First-principles data

TiS (P63/mmc) was studied in r²SCAN+rVV10, where its second-highest principal plasma energy divided by the highest equals 0.99, its solar absorptance of a flat surface equals 41 %, its daylight transmittance at a film thickness of 10 nm equals 28 %, its plasmonic figure of merit −ε′/ε″ at 1550 nm equals 0.28, its R at 1550 nm equals 72 % and its absolute reflectance anisotropy between polarizations at 1550 nm equals 1 points.